DFT results

With HSE06, we obtain for the chlorine–vacancy complex (Cl_{C}–V_{Si}) in 4H-silicon carbide (4H polytype, charge +1, spin 1, on the hexagonal site of Si and the quasi-cubic site of C, about Cs symmetry, nucleus: Si with 4 C at 1.83 to 1.91 Å, 1.83 Å from the atom with the most spin, mean of 4 alike) (remark: the isotropic part lacks core polarization) an A_iso(²⁹Si) of 11.8 MHz and a ²⁹Si anisotropic HFCC A_aniso (A∥ = A_iso + 2A_aniso) of -0.50 MHz.
With DD-PBE0 on HSE06 geometries, we obtain for a silicon self-interstitial (Si_{i}) in silicon (charge -1, spin 1/2, about C2v symmetry, nucleus: Si with 4 Si at 2.35 to 2.37 Å, 2.95 Å from the atom with the most spin, mean of 4 alike) (remark: probably depends on the cell's size; sensitive to the k-mesh; the isotropic part lacks core polarization) an A_iso(²⁹Si) of -86.9 MHz and a ²⁹Si anisotropic HFCC A_aniso (A∥ = A_iso + 2A_aniso) of -2.04 MHz.